r2SCAN+U predicts that KCr2F6 [Cm] has a net moment of 0.78 μB per atom.

r2SCAN gives Cs2CrMoS4 [C2] a net moment of 0.00 μB per atom.

r2SCAN gives Nb3Rh [Cmmm] a net moment of 0.00 μB per atom.

r2SCAN+U predicts that BaV2O5F [P1] (remark: the magnetic order is undecided) has a net moment of 0.11 μB per atom.

r2SCAN predicts that Li2YbPb [Fm-3m] has a net moment of 0.00 μB per atom.

r2SCAN+rVV10 gives KFeTeO6 [Imma] a net moment of 0.00 μB per atom.

r2SCAN+rVV10 gives Li2Al2SeSCl4 [P1] a net moment of 0.00 μB per atom.

r2SCAN predicts that LaMn2Ni3 [P6/mmm] has a net moment of 1.41 μB per atom.

r2SCAN predicts that filled skutterudite LaFe4P12 has a net moment of 0.00 μB per atom.

r2SCAN predicts that molybdenum monoboride (MoB) [P-6m2] has a net moment of 0.00 μB per atom.

PBEsol predicts that FeB-type YPt has a net moment of 0.00 μB per atom.

PBE gives CsCr3Se3 [P63/m] a net moment of 0.00 μB per atom.

r2SCAN predicts that Cr3O8 [Pnnm] has a net moment of 0.00 μB per atom.

r2SCAN+D4 predicts that AgBiP2Se6 [R-3] has a net moment of 0.00 μB per atom.

r2SCAN gives La2NiO4 [Cmce] a net moment of 0.00 μB per atom.

r2SCAN+rVV10 predicts that NaAgHgO2 [I4mm] has a net moment of 0.00 μB per atom.

r2SCAN predicts that LaPtSi [P213] has a net moment of 0.00 μB per atom.

r2SCAN+rVV10 predicts that MgNi(OH)6 [P1] has a net moment of 0.00 μB per atom.

PBE predicts that KCuPo [P63/mmc] has a net moment of 0.00 μB per atom.

r2SCAN+D3 gives TaHS2 [P63/mmc] a net moment of 0.00 μB per atom.

r2SCAN predicts that EuTaO4 [I41/a] (remark: the magnetic order is undecided) has a net moment of 0.00 μB per atom.

r2SCAN predicts that Mn2Fe2Se5 [P1] has a net moment of 0.00 μB per atom.

PBE predicts that Rh3Sn [P63/mmc] has a net moment of 0.00 μB per atom.

r2SCAN gives Pb6Cu2Sn2Se9 [R-3m] a net moment of 0.00 μB per atom.